According to DFT (PBEsol), ordered Ga0.5Al0.5P in R3m (biaxial ε∥ = +4.5% in (0001) ∥ {111}_cubic) has a lattice constant a of 4.031 Å and a lattice constant c of 18.50 Å.

According to DFT (PBE), RhPd2 in P-3m1 has a lattice constant a of 2.765 Å, a lattice constant c of 6.744 Å, a density of 11.74 g/cm³, a mean distance to the nearest neighbour of 2.739 Å and a shortest distance between two atoms of 2.739 Å.

According to PBE+D3(BJ), Sb2As2Se3Te3 in Cm has a lattice constant a of 6.966 Å, a lattice constant b of 4.027 Å and a lattice constant c of 19.14 Å.

At the rev-vdW-DF2 level, a chromium dopant on a platinum site (next to 2 S and 4 Se) in ordered PtS0.5Se1.5 in Pm (on 1 of 8 sublattice sites) shows a lattice constant a of 5.015 Å, a lattice constant b of 3.713 Å, a lattice constant c of 6.426 Å, a mean distance from the doped site to its 6 nearest neighbours of 2.475 Å and a change in volume per atom of -0.208 %.